With r2SCAN on r2SCAN+rVV10 geometries, we obtain for a surface Hf atom (bonded to 6 O, and to S of the adsorbate; 1.1 Å below the adsorbate-free surface's top heavy atom) beside intact adsorbed EtSH on pristine monoclinic HfO2(-111) (coverage 0.76 per nm²) (remark: at best metastable, as a reacted form is lower) a ground-state q_Bader(Hf) of 2.62 e and a Q_Bader of Hf (final state, incl. core-hole charge) of 2.71 e.